{"formula": "Si(111) with one F on each top Si atom", "case": "etch step (*Si)3Si• + SF6(g) → (*Si)3SiF + SF5(g) (the dangling bond taking F from SF6), 1.15 nm² cell", "xc": "transition-state theory on rev-vdW-DF2//r2SCAN+rVV10", "remark": "r2SCAN+rVV10 missed its lab check on barriers; semilocal DFT tends to lower or remove radicals' barriers", "log10(rate/s⁻¹) per free site, from the gas at 1 Torr and 25 °C": 3.3, "log10(rate/s⁻¹) per free site, from the gas at 1 Torr and 250 °C": 3.4, "log10(rate/s⁻¹) per free site, from the gas at 1 Torr and 600 °C": 3.8, "log10 of the rate coefficient in s⁻¹ for crossing the activation barrier from the adsorbed state, 25 °C": 11.5}
{"formula": "initially clean Pt(111) after adsorption of 1.2 Br atoms per nm²", "case": "0.80 nm² cell", "xc": "r2SCAN+rVV10", "remark": "r2SCAN+rVV10's magnetism here may be an artefact; this method missed its lab check on level shifts", "WF [eV]": 5.45, "Φ(modified) − Φ(unmodified) [eV]": -0.35}
{"formula": "CpH adsorbed on bare Mo(110)", "case": "coverage 0.89 per nm², intact", "xc": "vdW-DF2", "shortest interfacial C-Mo bond, adsorbate C to substrate Mo [Å]": 2.35}
{"formula": "h-BN", "sg": "P63/mmc", "case": "Re on B's site", "xc": "DD-RSH-CAM", "remark": "spin-orbit coupling matters here, and is left out; less sure for a partly filled d or f shell", "trap level Et − Ev (2+/1+) [eV]": 1.69, "trap depth Ec − Et (2+/1+) [eV]": 5.04, "trap level Et − Ev (1+/0) [eV]": 3.02, "trap depth Ec − Et (1+/0) [eV]": 3.71, "trap level Et − Ev (0/1-) [eV]": 4.71, "trap depth Ec − Et (0/1-) [eV]": 2.02}